{"formula": "intermetallic InNiBi", "sg": "F-43m, no. 216", "xc": "DFT-HSE06", "D(E) averaged from about 0.4 eV below to about 0.4 eV above EF [states/eV per atom]": 0.379, "Γ-point frequency of the computational cell's topmost phonon branch [cm-1]": 155.9}
{"formula": "Na2MnSnCl6", "sg": "R3", "xc": "DFT-HSE06", "cell volume per atom [Å³/atom]": 25.9}
{"formula": "Fr2NaBiH2F4", "sg": "I4/mmm, no. 139", "xc": "r²SCAN+D3(BJ)", "cell volume per atom [Å³/atom]": 19.5}
{"formula": "ordered Sc0.5In0.5N", "sg": "Pmmn, no. 59", "xc": "BLYP", "calculated smallest valence-to-conduction band gap at the same k-point [eV]": 1.927}